[GGA-PBEsol] Co3Pd (I4/mmm), (100) surface, 7.2 Å film: magnetic moment = 1.5 μB per atom
[PET-OMat-S (machine-learned potential)] BaIr (Pnma): formation energy per atom = -0.2 eV/atom